DFT results

compound; space group; method; result; lab value
AsO3Sb; R3, #146; r²SCAN+rVV10; magnetic moment 0.00 Bohr magnetons per atom; -
Hf5O13Sc2; P1, #1; DFT-r2SCAN; atomic volume 11.3 Å³/atom; -
ZnTe (zinc telluride); -; r²SCAN+rVV10; "crystal density 5.70 g cm⁻³; energy relative to competing phases -363 meV atom⁻¹; atomisation energy per atom 2.63 eV atom⁻¹"; density 5.65 g/cm³ (zincblende, 300 K), cohesive energy 109 kcal/mol, or 2.36 eV per atom (ZnS type, atomization enthalpy at 298 K, thermochemical cycle)
Ca7LaRu; Cmcm, #63; DFT-r2SCAN; "maximum on-site magnetic moment 0.05 μ_B; J_s 0.02 T; abs((N_↑ − N_↓)/(N_↑ + N_↓)) at E_F 3 %"; -
Co2LaZn2; I4/mmm, #139; DFT-PBE; ΔH_f -0.13 eV atom⁻¹; -
CoO4Ra3; C2/c, #15; r²SCAN+U; atomic volume 20.3 Å³/atom; -
AlB2-type beryllium diboride; -; DFT-PBE; "crystal density 2.38 g cm⁻³; atomisation energy per atom 5.29 eV atom⁻¹; electronic DOS g(E_F) 0.16 per eV per atom"; BeB2 (phase not stated): density 2.42 g/cm³ (theoretical density)
BaThO3 (barium thorate); Imma, #74; r²SCANh; "computed smallest valence-to-conduction band separation at the same k-point 5.02 eV; crystal density 7.59 g cm⁻³; energy relative to competing phases 17 meV atom⁻¹"; BaThO3 (cubic perovskite, Pm-3m): density 7.63 g/cm³ (theoretical density)